Calculated properties

DFT-r2SCAN run on V5Pt (P-1) finished: lattice constant a = 3.054 angstrom, lattice constant b = 4.940 angstrom, c-axis lattice parameter = 5.927 angstrom, density = 9.262 g/cc, mean nearest-neighbour (NN) spacing = 2.561 angstrom, mean bond length at the Pt site for 14-fold coordination = 2.786 angstrom